Simulation summary

NH2/NH-terminated β-Si3N4(0001) with 6.0 NH2 nm⁻² and 6.0 NH nm⁻², I atom (no bond to the surface; accepting 3 H bonds from N) of reacted HI (split into I (with no bond to the surface) and H (on N)), at a coverage of 0.67/nm²
functional: r2SCAN ΔSCF on r2SCAN+rVV10 geometries
remark: its lab check passed, but had no case like this; other products may be lower
I 3d5/2 XPS peak position on a binding-energy scale zeroed at the adsorbate-free surface's vacuum level and calibrated with one measured line: 621.79 eV

HfVP (space group Pnma), r2SCAN structure, axes b < a < c
functional: r2SCAN + SOC + Boltzmann transport with a constant mean free path
remark: not checked against measurements
transverse orbital magnetoresistance ratio averaged over three axes for field times mean free path of 100 T nm: 3.8 %
transverse orbital magnetoresistance ratio averaged over three axes for field times mean free path of 1000 T nm: 110 %
longitudinal orbital MR ratio [ρ(B) − ρ(0)]/ρ(0) at Bℓ = 100 T nm, three-axis mean: 1.2 %
longitudinal orbital MR ratio [ρ(B) − ρ(0)]/ρ(0) at Bℓ = 1000 T nm, three-axis mean: 23 %